{"formula": "TiGa6 (001)", "sg": "I4/mmm, tetragonal", "xc": "r2SCAN meta-GGA", "surface energy [J/m²]": 0.31}
{"formula": "PbS (010)", "sg": "Cmcm, orthorhombic", "xc": "r2SCAN+rVV10", "surface energy [J/m²]": 0.25}